Calculated properties

Task: estimate the r²SCAN+rVV10 result for perovskite SrTiO3 with 1 Sc_Ti and 1 Nb_Ti substitutions in 8 formula units (lowest arrangement found, stress-free, space group P1) (remark: not checked against measurements; functionals give different space groups).
Answer: mean distance between scandium and its coordinating neighbours 2.062 Å, shortest Sc–X bond (X = any bonded atom) 2.051 Å, effective coordination number of Sc 6, maximum displacement of scandium atoms from their ideal sites 0.02 Å and maximum displacement of oxygen atoms from their ideal sites 0.37 Å

Q: What does r²SCAN+rVV10 give for perovskite SrTiO3 with 1 Sc for Ti and 1 Ta for Ti in 8 formula units (lowest arrangement found, stress-free, space group P1) (remark: not checked against measurements; functionals give different space groups)?
A: The mean distance between scandium and its coordinating neighbours is 2.062 Å, the shortest Sc–X bond (X = any bonded atom) is 2.050 Å, the effective coordination number of Sc is 6, the maximum displacement of scandium atoms from their ideal sites is 0.02 Å and the maximum displacement of oxygen atoms from their ideal sites is 0.37 Å.

Q: What does r²SCAN+rVV10 give for perovskite SrHfO3 with 1 Sc_Hf and 1 Nb_Hf substitutions in 8 formula units (lowest arrangement found, stress-free, space group P-1) (remark: not checked against measurements)?
A: The mean distance between scandium and its coordinating neighbours is 2.096 Å, the shortest Sc–X bond (X = any bonded atom) is 2.074 Å, the effective coordination number of Sc is 5.9, the maximum displacement of scandium atoms from their ideal sites is 0.00 Å and the maximum displacement of oxygen atoms from their ideal sites is 0.45 Å.

Q: What does r²SCAN+rVV10 give for α-PbO2-type TiO2 with 4 Sc for Ti and 4 Ta for Ti in 8 formula units (lowest arrangement found, stress-free, space group P2/c) (remark: not checked against measurements; the α-PbO2-type cell's phonons weren't tested)?
A: The mean distance between scandium and its coordinating neighbours is 2.106 Å, the effective coordination number of Sc is 5.9, the mean distance between tantalum and its coordinating neighbours is 1.970 Å and the effective coordination number of Ta is 5.5.

Q: What does DFT (PBEsol) give for rutile TiO2 with 4 Sc for Ti and 2 O vacancies in 8 formula units (lowest arrangement found, stress-free, space group P1) (remark: not checked against measurements; the rutile cell is probably only metastable)?
A: The mean distance between scandium and its coordinating neighbours is 2.083 Å, the shortest Sc–X bond (X = any bonded atom) is 1.926 Å, the effective coordination number of Sc is 5.5, the maximum displacement of scandium atoms from their ideal sites is 1.03 Å, the mean distance between titanium and its coordinating neighbours is 1.903 Å and the shortest Ti–X bond (X = any bonded atom) is 1.761 Å.